Calculated properties

- Si(110) slab with H atoms on the remaining surface sites, band of the bend of SiH bonded to three Si (mixed with the bend of SiH bonded to Ge and two Si; 2 modes per cell) at the reacting site after the step SiH2Cl2(g) → SiHCl2* + H* (at two bonded surface atoms (bare Ge and bare Ge)), 1.3 nm² cell: DFT-PBEsol (remark: the product may have lower forms) harmonic wavenumber (intensity-weighted mean) 595 cm-1